Al on Si's site with added H near the interface of SiO2 on the polar faces of 4H-SiC, 5.9 Å into the 4H-SiC from interface 1, the Si face, (0001), of 4H-SiC against SiO2 / HSE06 (remark: one site in one model; shallow levels aren't counted) / charge state stable throughout the bandgap of 4H-SiC: 0.00 e